Simulation summary

A rhenium substitutional on silicon in β-Si3N4 (net spin 1 μB at charge -4 and 2 μB at charge -5, in a metastable form at charge -4) was studied in HISS (remark: one charge is never the lowest (negative U); a lower electronic state was found; an unsure charge correction), where its offset ΔQ of the potential energy curve minima for charge states -4 and -5 equals 1.26 amu^½ Å and its maximum atomic displacement between charge states -4 and -5 equals 0.07 Å.
Within HISS, ruthenium in an interstitial position in baddeleyite-type HfO2 (net spin 0 μB at charge 0 and 1 μB at charge -1, in a metastable form at charge 0) (remark: one charge is never the lowest (negative U)) is found to have an offset ΔQ of the potential energy curve minima for charge states 0 and -1 of 4.38 amu^½ Å and a maximum atomic displacement between charge states 0 and -1 of 0.53 Å.
A vanadium substitutional on silicon in α-quartz SiO2 (net spin 1 μB at charge 0 and 2 μB at charge -1) was studied in HISS, where its offset ΔQ of the potential energy curve minima for charge states 0 and -1 equals 2.07 amu^½ Å and its maximum atomic displacement between charge states 0 and -1 equals 0.14 Å.
Within HISS, an arsenic substitutional on silicon complexed with a carbon vacancy in 4H-SiC (on the hexagonal site of Si and the quasi-cubic site of C, net spin 0 μB at charge +3 and 1 μB at charge +2) (remark: the pair isn't bound at some charges) is found to have an offset ΔQ of the potential energy curve minima for charge states +3 and +2 of 1.89 amu^½ Å and a maximum atomic displacement between charge states +3 and +2 of 0.17 Å.